Calculated properties

- PbMn(SO4)2 [P43212]: r2SCAN+U average QTAIM charge of Pb 1.60 e, average QTAIM charge of Mn 1.66 e, average QTAIM charge of S 4.08 e, average QTAIM charge of O -1.43 e
- Y6Si2BiTe3 [C2/m]: r2SCAN+rVV10 average QTAIM charge of Y 1.72 e, average QTAIM charge of Si -2.17 e, average QTAIM charge of Bi -1.70 e, average QTAIM charge of Te -1.42 e
- Pd-Au-Ga compound Pd12Au3Ga [No. 123]: r2SCAN average QTAIM charge of Pd -0.02 e, average QTAIM charge of Au -0.16 e, average QTAIM charge of Ga 0.72 e
- copper iron bromide (CuFeBr4) [No. 82]: r2SCAN+U+rVV10 average QTAIM charge of Cu 0.61 e, average QTAIM charge of Fe 1.37 e, average QTAIM charge of Br -0.50 e
- V-W-Ir compound VW2Ir3 [No. 47]: r2SCAN average QTAIM charge of V 1.16 e, average QTAIM charge of W 0.90 e, average QTAIM charge of Ir -0.99 e
- nickel gallium antimonide (Ni9GaSb2) [No. 123]: r2SCAN average QTAIM charge of Ni -0.13 e, average QTAIM charge of Ga 0.43 e, average QTAIM charge of Sb 0.36 e
- TeO2 [No. 5]: r2SCAN average QTAIM charge of Te 2.41 e, average QTAIM charge of O -1.20 e
- Hf2(PO4)2(SO4) [No. 9]: r2SCAN average QTAIM charge of Hf 2.86 e, average QTAIM charge of P 3.93 e, average QTAIM charge of S 4.19 e, average QTAIM charge of O -1.48 e
- Mg-Pt-Ga compound Mg3Pt12Ga [No. 123]: r2SCAN average QTAIM charge of Mg 1.66 e, average QTAIM charge of Pt -0.50 e, average QTAIM charge of Ga 0.99 e
- Lu2O2Se [No. 194]: r2SCAN average QTAIM charge of Lu 2.10 e, average QTAIM charge of O -1.43 e, average QTAIM charge of Se -1.35 e
- Pb2Ac2O7 [Fd-3m]: r2SCAN average QTAIM charge of Pb 2.12 e, average QTAIM charge of Ac 2.30 e, average QTAIM charge of O -1.26 e
- La-Sc-Sn compound La2ScSn2 [No. 127]: r2SCAN average QTAIM charge of La 1.26 e, average QTAIM charge of Sc 0.88 e, average QTAIM charge of Sn -1.70 e
- BaSn2O3 [C2]: r2SCAN average QTAIM charge of Ba 1.59 e, average QTAIM charge of Sn 1.25 e, average QTAIM charge of O -1.36 e
- ScHf4In [Cmmm]: r2SCAN average QTAIM charge of Sc 1.33 e, average QTAIM charge of Hf 0.15 e, average QTAIM charge of In -1.70 e
- magnesium ruthenium platinum germanide (Mg4RuPtGe2) [No. 187]: r2SCAN average QTAIM charge of Mg 1.53 e, average QTAIM charge of Ru -2.64 e, average QTAIM charge of Pt -2.59 e, average QTAIM charge of Ge -0.45 e
- barium gold indium nitride (Ba8Au2InN) [No. 65]: r2SCAN average QTAIM charge of Ba 0.90 e, average QTAIM charge of Au -1.60 e, average QTAIM charge of In -2.11 e, average QTAIM charge of N -1.89 e
- V-Mo-Ru compound V4MoRu [No. 123]: r2SCAN average QTAIM charge of V 0.51 e, average QTAIM charge of Mo -0.72 e, average QTAIM charge of Ru -1.31 e
- potassium silver fluoride (KAgF3) [No. 62]: r2SCAN average QTAIM charge of K 0.91 e, average QTAIM charge of Ag 1.24 e, average QTAIM charge of F -0.71 e
- Ba2Sr3Ge3Si4 [P-62m]: r2SCAN average QTAIM charge of Ba 1.18 e, average QTAIM charge of Sr 1.31 e, average QTAIM charge of Ge -1.09 e, average QTAIM charge of Si -0.75 e
- vanadium carbide (V7C3) [No. 62]: r2SCAN average QTAIM charge of V 0.81 e, average QTAIM charge of C -1.88 e
- SiTe [P-3m1]: r2SCAN+rVV10 average QTAIM charge of Si 0.42 e, average QTAIM charge of Te -0.42 e
- strontium chromium boride (SrCr2B6) [No. 71]: r2SCAN average QTAIM charge of Sr 1.32 e, average QTAIM charge of Cr 1.00 e, average QTAIM charge of B -0.55 e
- lithium thallium neptunium chloride (LiTlNpCl6) [No. 163]: r2SCAN+U average QTAIM charge of Li 0.92 e, average QTAIM charge of Tl 0.81 e, average QTAIM charge of Np 2.36 e, average QTAIM charge of Cl -0.68 e
- scandium rhodium phosphide (ScRh2P2) [No. 139]: r2SCAN average QTAIM charge of Sc 1.65 e, average QTAIM charge of Rh -0.38 e, average QTAIM charge of P -0.45 e
- Sc-Zr-Co compound Sc3ZrCo4 [No. 123]: r2SCAN average QTAIM charge of Sc 1.44 e, average QTAIM charge of Zr 1.31 e, average QTAIM charge of Co -1.41 e
- thallium lead indium chloride (TlPbInCl6) [No. 149]: r2SCAN+rVV10 average QTAIM charge of Tl 0.79 e, average QTAIM charge of Pb 1.34 e, average QTAIM charge of In 1.75 e, average QTAIM charge of Cl -0.65 e
- barium strontium lanthanum telluride (Ba3Sr2LaTe6) [No. 12]: r2SCAN+rVV10 average QTAIM charge of Ba 1.35 e, average QTAIM charge of Sr 1.47 e, average QTAIM charge of La 1.67 e, average QTAIM charge of Te -1.45 e
- Ti2RhPdCu2Al2 [No. 115]: r2SCAN average QTAIM charge of Ti 1.44 e, average QTAIM charge of Rh -2.26 e, average QTAIM charge of Pd -1.99 e, average QTAIM charge of Cu -0.80 e, average QTAIM charge of Al 1.48 e
- La-Fe-Co compound LaFeCo2 [No. 166]: r2SCAN average QTAIM charge of La 1.38 e, average QTAIM charge of Fe -0.21 e, average QTAIM charge of Co -0.59 e
- zirconium nickel silicide (Zr2Ni2Si3) [No. 63]: r2SCAN average QTAIM charge of Zr 1.56 e, average QTAIM charge of Ni -0.57 e, average QTAIM charge of Si -0.66 e
- Sr3InGaSi2 [Imm2]: r2SCAN average QTAIM charge of Sr 1.34 e, average QTAIM charge of In -0.54 e, average QTAIM charge of Ga -0.62 e, average QTAIM charge of Si -1.43 e
- Sr2Fe2O5 [Pbcm]: r2SCAN+U average QTAIM charge of Sr 1.60 e, average QTAIM charge of Fe 1.80 e, average QTAIM charge of O -1.36 e